Simulation summary

crystal	space group	theory	ΔEf [eV per atom]
monoclinic MgBa5	C2/m	DFT-r2SCAN	0.02